DFT results

1. amorphous InGaZnO4 (cooled at 3 K/ps), O atom (bonded to 1 In, 1 Ga and 1 Zn; 3.92 Å from the defect) at interstitial H (charge -1; as a hydroxyl; nearest metals In at 2.5 Å, Zn at 2.6 Å, In at 2.6 Å, Ga at 2.8 Å and Zn at 2.8 Å): LAK on r2SCAN geometries (remark: such values missed their lab check; a learned potential made the glass; it may ionize in a larger cell; metals trap two of the electrons, and in HSE06 such forms are almost never as stable as charge +1) ¹⁷O NMR quadrupolar coupling parameter C_Q 4.94 MHz